DFT results

When the etch step (*Ge)2GeBr2 → the surface without it + GeBr2(g) (GeBr2 leaving; once the site has reacted with 1 HBr) on bromine-terminated germanium (111) with one Ge-Br bond per top-layer atom (1.25 nm² cell) is calculated with r²SCAN+rVV10 (remark: includes the strain of a crowded layer; its k-points omit Γ, so the gap may be too wide), the slab valence band maximum (VBM) including surface states, relative to vacuum, before reaction is -5.82 eV and the vacuum-aligned LUMO level of the starting slab is -4.51 eV.
We ran r²SCAN+rVV10 on the reaction Si-N-H* + Ti(NMe2)4 → Si-N-Ti(NMe2)3* + HNMe2 (next cycle's ligand exchange; following N-H* + SiCl4 → N-SiCl3* + HCl and then N-SiCl3* + NH3 → N-SiCl2(NH2)* + HCl and then N-SiCl2(NH2)* + NH3 → N-SiCl(NH2)2* + HCl and then N-SiCl(NH2)2* + NH3 → N-Si(NH2)3* + HCl; the grafted Si is bonded to one NH of the surface) on β-Si3N4(0001) surface with 6.0 NH2/nm² and 6.0 NH/nm² (1.50 nm² cell) and found that its ε_HOMO of the product slab relative to the vacuum level after removal of any volatile product is -4.41 eV, its slab LUMO energy relative to vacuum after the reaction step (any gaseous product removed) is -1.25 eV and its change in outward dipole moment per cell from the pre-reaction to the post-reaction surface (any gaseous product removed) is -0.08 e Å.
We ran r²SCAN+rVV10 on the etch step COF2(g) → COF (on 1 Ge and 1 Si) + F (on 1 Si) (COF2 breaking its C-F bond) on bare Si0.5Ge0.5(100) surface, buckled-dimer p(2×2) phase (1.22 nm² cell) (remark: its k-points omit Γ, so the gap may be too wide; one random arrangement of the alloy) and found that its slab valence band maximum (VBM) including surface states, relative to vacuum, before reaction is -5.29 eV and its vacuum-aligned LUMO level of the starting slab is -4.72 eV.
We ran r²SCAN+rVV10 on the reaction Ga-O-H* + InMe3 → Ga-O-InMe2* + CH4 (next cycle's ligand exchange; following O-H* + GaMe3 → O-GaMe2* + CH4 and then O-GaMe2* + H2O → O-GaMe(OH)* + CH4 and then O-GaMe(OH)* + H2O → O-Ga(OH)2* + CH4; the grafted Ga is bonded to one O and one OH of the surface) on SiO2(101) (α-cristobalite, 4.9 single silanols/nm²) (1.63 nm² cell) (remark: the reference surface relaxed to a lower form; the starting fragment isn't quite the equation's) and found that its ε_HOMO of the product slab relative to the vacuum level after removal of any volatile product is -6.61 eV, its slab LUMO energy relative to vacuum after the reaction step (any gaseous product removed) is -1.46 eV and its change in outward dipole moment per cell from the pre-reaction to the post-reaction surface (any gaseous product removed) is 0.16 e Å.
When the etch step (*Si)(*SiH)2SiH → the surface without it + SiH2(g) (SiH2 leaving, with its neighbour's H) on Si(110), with one H on each top Si atom (1.25 nm² cell) is calculated with r²SCAN+rVV10 (remark: its k-points omit Γ, so the gap may be too wide), the slab valence band maximum (VBM) including surface states, relative to vacuum, before reaction is -5.31 eV and the vacuum-aligned LUMO level of the starting slab is -3.23 eV.
When the reaction N-AlMeCl* + H → N-AlMe* + HCl (ligand's removal by a hydrogen atom; following N-H* + AlMe2Cl → N-AlMeCl* + CH4; the grafted Al is bonded to one N and one NH2 of the surface) on AlN(10-10) with every surface Al capped by one NH2 and every surface N by one H (0.93 nm² cell) is calculated with r²SCAN+rVV10, the highest occupied orbital energy E_HOMO of the unreacted slab (vacuum level at zero) is -5.77 eV, the E_LUMO − E_vac of the slab before reaction is -1.58 eV, the ε_HOMO of the product slab relative to the vacuum level after removal of any volatile product is -3.33 eV and the slab LUMO energy relative to vacuum after the reaction step (any gaseous product removed) is -1.80 eV.